tungsten disilicide [I4/mmm, no. 139], P bound to the Si vacancy, P coordinated by 5 W and 9 Si, vacancy formation energy included, P referenced to P2 gas and removed Si to elemental Si by r²SCAN+rVV10 on rescaled r²SCAN geometries (remark: not checked against measurements; vacancy energies converge slowly with the cell's size in this crystal) → solution energy (without zero-point energy) -0.68 eV, solution energy (with zero-point energy from r2SCAN) -0.65 eV
molybdenum phosphide [P6̄m2, no. 187], point defect Ni_P, chemical potentials bounded by the elemental phases or spontaneous vacancy formation, competing compounds not considered by RPBE on r²SCAN geometries (remark: not checked against measurements) → solution energy (Mo-rich, Ni from bulk Ni) 1.09 eV, solution energy (P-rich, Ni from bulk Ni) 2.34 eV
titanium carbide [Fm3̄m, no. 225], point defect Sb_C by r2SCAN (remark: not checked against measurements) → solution energy (against bulk Sb and diamond) 6.70 eV
Nb₄N₃ [I4/mmm, no. 139], point defect Mo_Nb, most stable of the symmetry-inequivalent sites by PBEsol on r²SCAN geometries (remark: not checked against measurements) → solution energy (against bulk Mo and bulk Nb) 1.01 eV
rhodium silicide [Pnma, no. 62], point defect Ti_Rh by RPBE on r²SCAN geometries (remark: not checked against measurements) → solution energy (against bulk Ti and bulk Rh) 0.99 eV
purple plague [Fm3̄m, no. 225], point defect Mn_Al by r2SCAN (remark: not checked against measurements) → solution energy (against bulk Mn and bulk Al) 0.61 eV
ditungsten carbide [P3̄1m, no. 162], point defect Sn_C, most stable of the symmetry-inequivalent sites by r2SCAN (remark: not checked against measurements) → solution energy (against bulk Sn and diamond) 7.34 eV
an extra Rh atom in amorphous CaMgSi2O6, charge +3, Fermi level at mid-gap, mean over cells' lowest sites by PBEsol on r²SCAN geometries (remark: not checked against measurements; a learned potential made the glass) → solution energy (against bulk Rh) 4.05 eV, solution energy (against a free Rh atom) -2.62 eV
an extra Co atom in amorphous TiSi2O6, charge +3, Fermi level at mid-gap, mean over cells' lowest sites by r²SCAN+rVV10 on r²SCAN geometries (remark: not checked against measurements; a learned potential made the glass) → solution energy (against bulk Co) 1.85 eV, solution energy (against a free Co atom) -3.04 eV
additional palladium atom in the amorphous W₃₆Si₁₄N₅₀ matrix, inserted into the largest voids, then relaxed, average over sites by r2SCAN (remark: not checked against measurements; a learned potential made the glass; an estimate, as the glass settled further at some sites) → solution energy (against bulk Pd) 0.51 eV
molybdenum disilicide [I4/mmm, no. 139], S bound to the Mo vacancy, S neighboring 5 Si, incl. Mo vacancy formation, μ_S from S₂(g), μ_Mo from pure Mo by PBEsol on rescaled r²SCAN geometries (remark: not checked against measurements; vacancy energies converge slowly with the cell's size in this crystal) → solution energy (without zero-point energy) 4.38 eV, solution energy (with zero-point energy from r2SCAN) 4.41 eV
titanium disilicide [Cmcm, no. 63], point defect Liᵢ by PBEsol on r²SCAN geometries (remark: not checked against measurements) → solution energy (against bulk Li) 2.06 eV
Ti2AlC [P63/mmc], interstitial Cr by PBEsol on r²SCAN geometries (remark: not checked against measurements) → solution energy (against bulk Cr) 2.36 eV
titanium monosilicide [Pnma, no. 62], point defect Znᵢ by r2SCAN (remark: not checked against measurements) → solution energy (against bulk Zn) 3.77 eV
platinum dialuminide [Fm3̄m, no. 225], point defect Rh_Pt by optB86b-vdW on r²SCAN geometries (remark: not checked against measurements) → solution energy (against bulk Rh and bulk Pt) 0.71 eV
Al₃O₃N in the amorphous state, one Ne atom, site of lowest insertion energy in one supercell, nearest atom of the unperturbed glass 2.18 Å from its center, tightest contact Ne–Al 2.27 Å by PBE0-D3(BJ) on r²SCAN+rVV10 geometries (remark: not checked against measurements; a learned potential made the glass) → solution energy (from the free gas, negative if bound) 0.77 eV
W2N [I41/amd], Pd on W's site by optB86b-vdW on r²SCAN geometries (remark: not checked against measurements; the host's order may not be its lowest) → solution energy (against bulk Pd and bulk W) 0.42 eV
palladium silicide [P6̄2m, no. 189], point defect Alᵢ by optB86b-vdW on r²SCAN geometries (remark: not checked against measurements) → solution energy (against bulk Al) -0.63 eV
TiAlN2 [I41/amd], Bi on Ti's site, an ordered alloy by PBEsol on r²SCAN geometries (remark: not checked against measurements) → solution energy (against bulk Bi and bulk Ti) 9.70 eV
nickel disilicide [Fm3̄m, no. 225], point defect Na_Si, chemical potentials bounded by the elemental phases or spontaneous vacancy formation, competing compounds not considered by PBEsol on r²SCAN geometries (remark: not checked against measurements) → solution energy (Ni-rich, Na from bulk Na) 0.66 eV, solution energy (Si-rich, Na from bulk Na) 1.34 eV
additional silver atom in the amorphous Si₃N₄ matrix, q = +2, midgap Fermi level, mean over the most stable site in each supercell by r²SCAN+rVV10 on r²SCAN geometries (remark: not checked against measurements; a learned potential made the glass; charge or spin leaves the guest in some cells; the guest binds to a flaw of the glass in some cells) → solution energy (against bulk Ag) 3.52 eV, solution energy (against a free Ag atom) 0.34 eV
NbB2 [P6/mmm], Ga on Nb's site by RPBE on r²SCAN geometries (remark: not checked against measurements) → solution energy (against bulk Ga and bulk Nb) 4.24 eV
tantalum hemicarbide [P3̄m1, no. 164], point defect Hf_Ta by PBEsol on r²SCAN geometries (remark: not checked against measurements) → solution energy (against bulk Hf and bulk Ta) 0.05 eV
cobalt disilicide [Fm3̄m, no. 225], Ar bound to the Si vacancy, Ar with 4 Co and 6 Si neighbors, including vacancy formation, chemical potentials from gaseous Ar and pure Si by RPBE on rescaled r²SCAN geometries (remark: not checked against measurements) → solution energy (without zero-point energy) 7.56 eV, solution energy (with zero-point energy from r2SCAN) 7.59 eV
ditantalum nitride [P3̄1m, no. 162], point defect In_Ta, chemical potentials bounded by the elemental phases or spontaneous vacancy formation, competing compounds not considered by PBEsol on r²SCAN geometries (remark: not checked against measurements) → solution energy (Ta-rich, In from bulk In) 3.30 eV, solution energy (N-rich, In from bulk In) 1.71 eV
an extra Ir atom in amorphous AlN, charge +1, Fermi level at mid-gap, mean over cells' lowest sites by DD-PBE0 on r²SCAN geometries (remark: not checked against measurements; a learned potential made the glass; the glass settled further in some cells) → solution energy (against a free Ir atom) -4.03 eV
trimolybdenum silicide [Pm3̄n, no. 223], point defect Au_Mo, chemical potentials bounded by the elemental phases or spontaneous vacancy formation, competing compounds not considered by PBEsol on r²SCAN geometries (remark: not checked against measurements) → solution energy (Mo-rich, Au from bulk Au) 2.76 eV, solution energy (Si-rich, Au from bulk Au) 2.27 eV
interstitial Sc in a-SiN:H with 20 at.% H, q = +2, midgap Fermi level, mean over the most stable site in each supercell by r2SCAN (remark: not checked against measurements; the glass is a bond-switching model; the guest binds to a flaw of the glass in some cells) → solution energy (against bulk Sc) 0.04 eV, solution energy (against a free Sc atom) -3.97 eV
additional lanthanum atom in the amorphous CaMgSi₂O₆ matrix, q = +2, midgap Fermi level, mean over the most stable site in each supercell by r2SCAN (remark: not checked against measurements; a learned potential made the glass; charge or spin leaves the guest in some cells) → solution energy (against bulk La) -2.84 eV, solution energy (against a free La atom) -6.77 eV
an extra Ag atom in hydrogenated amorphous silicon carbide (SiC:H) with 42% H, charge -1, Fermi level at mid-gap, mean over cells' lowest sites by DD-PBE0 on r²SCAN geometries (remark: not checked against measurements; the glass is a bond-switching model) → solution energy (against a free Ag atom) -0.19 eV
Ti2N [P42/mnm], He trapped at a vacancy of N, He next to 4 Ti, including the vacancy's formation, He taken from He gas, removed N referred to the pure element by r²SCAN+rVV10 on rescaled r²SCAN geometries (remark: not checked against measurements) → solution energy (without zero-point energy) 7.38 eV, solution energy (with zero-point energy from r2SCAN) 7.47 eV
Au [Fm-3m], Mo on Au's site by r2SCAN (remark: not checked against measurements) → solution energy (against bulk Mo) 1.30 eV